| Formula | Space group | System | Theory | Result |
|---|---|---|---|---|
| Al4NiRh2 | R-3m, rhombohedral | -1.5% biaxial strain in the (0001) plane | SevenNet-l3i5 (machine-learned potential) | volume 14 Å^3/atom |
| Se3Ta2 | P2_1/m, monoclinic | +1.5% biaxial strain in the (100) plane | HISS | computed energy gap 0.0 eV |